Calculated properties

crystal	symmetry	theory	result
Bi3 Cu1 O6	P21	r2SCAN+U	net magnetic moment μ 0.00 μB per atom
Al3 Co1 Si2 Y3	P-62m	r2SCAN meta-GGA	bare intraband plasma frequency ħω_p 2.81 eV; minimum unscreened plasma energy over polarizations 2.61 eV; lowest plasmon excitation energy 15.19 eV; solar-weighted absorptance of an optically thick sample 50 %; luminous transmittance of a 10 nm thick film 20 %; hyperbolic window width 0.00 eV
Rb1 S2 Y1	R-3m	r2SCAN+rVV10	per-atom electron population of the occupied Rb(4p) states 6.0; occupied Rb 4p band center relative to the valence band maximum -10.10 eV; per-atom electron population of the occupied Y(4d) states 1.7; per-atom electron population of the occupied S(3p) states 5.0; occupied S 3p band center relative to the valence band maximum -1.39 eV
CaIn2As	Amm2	r2SCAN+rVV10	formation enthalpy -0.59 eV/atom
Ag1 Cu2 Sc8	C2/m	r2SCAN meta-GGA	DOS at the Fermi level 0.66 per eV per atom
Al23 La4 Ni6	C2/m	r2SCAN meta-GGA	La 5d partial density of states at the Fermi level per eV per La atom 0.41; La 4f partial density of states at the Fermi level per eV per La atom 0.083; Ni 3d partial density of states at the Fermi level per eV per Ni atom 0.19; Al 3p partial density of states at the Fermi level per eV per Al atom 0.18
La2NiZn7	P-4m2	r2SCAN meta-GGA	mean Bader effective charge Q_B of La 1.49 e; mean Bader effective charge Q_B of Ni -0.56 e; mean Bader effective charge Q_B of Zn -0.35 e
Lu2 O5 Ti1	Cmcm	r2SCAN+SOC	r2SCAN+SOC band gap 3.23 eV
FeGeP6	C2/m	r2SCAN meta-GGA	absorption cross section per unit volume of a small sphere in water from 400 to 700 nm 5.4 μm²/μm³; absorption cross section per unit volume of a small sphere in water from 700 to 1350 nm 1.9 μm²/μm³
C20H26N4	P-1	r2SCAN+rVV10	electron effective mass in a direction tilted 9 degrees from the a axis 1.5 m0; electron m* at 19° relative to [1−1−1] 8.2 m0; electron m* at 13° relative to [1−11] 13 m0
Ag3 Ba2 In1 Zn4	P-4m2	r2SCAN meta-GGA	hyperbolic window width 0.00 eV; interband ε_2 averaged over 800–2500 nm 45
La4SiAsS2	P2/m	r2SCAN+rVV10	DOS at the Fermi level 0.27 per eV per atom
Ir4 La2 Mg1 Sb3	P-4m2	r2SCAN meta-GGA	reflectance (λ = 450 nm) 45 %; reflectance (λ = 550 nm) 46 %; reflectance (λ = 633 nm) 47 %; reflectance (λ = 650 nm) 46 %
Li3 Sc2 Se6 U1	C2/m	r2SCAN meta-GGA	principal component of the electric field gradient at the scandium site -0.172 ×10²¹ V/m²; η_Q(Sc) 0.61; abs(C_Q) for Sc 0.915 MHz; highest Sc NQR frequency 0.188 MHz
Pb2CdTeO6	C2/c	HSE06 hybrid DFT	calculated band-gap energy 3.21 eV
Co3Sn2	Pnma	r2SCAN meta-GGA	mean Bader effective charge Q_B of Co -0.15 e; mean Bader effective charge Q_B of Sn 0.23 e
N8 Sc3 Ta1 Zr4	R-3m	r2SCAN meta-GGA	formation enthalpy -1.96 eV/atom
Bi2 S4 Sr1	Pnma	r2SCAN+rVV10 shifted to the HSE06 gap	calculated onset–gap separation (E_onset − E_gap) 0.16 eV; direct absorption onset at α = 10 μm⁻¹ 2.66 eV; direct absorption coefficient at 589 nm 0.00 per μm; limiting efficiency of a 0.5-micrometre-thick solar cell based on the direct absorption spectrum 14.5 %
Fe2 O14 P4 Ra1	P-1	HSE06 hybrid DFT	max. abs. magnetic moment per Fe atom (within atomic spheres) 4.10 μ_B
Li3V2(PO4)3	P21/c	r2SCAN+U	depth of the opposite-spin VBM below the overall VBM 1.83 eV; E_CBM(opposite spin) − E_CBM 1.28 eV
SrAg3Si	P4/nmm	r2SCAN meta-GGA	mean Bader effective charge Q_B of Sr 1.43 e; mean Bader effective charge Q_B of Ag -0.40 e; mean Bader effective charge Q_B of Si -0.24 e
C12H10N4	P21/c	r2SCAN+rVV10	bulk modulus B_0 14 GPa
Fr1 O6 W2	I41/amd	HSE06 hybrid DFT	max. abs. magnetic moment per W atom (within atomic spheres) 0.23 μ_B
As1 O4 Ta1	P-1	r2SCAN shifted to the HSE06 gap	refractive index at 589 nm nearly normal to the ab plane 2.10; refractive index at 589 nm for light polarized at 46° to a 2.16; index of refraction at 42° to the b-axis for a wavelength of 589 nm 2.23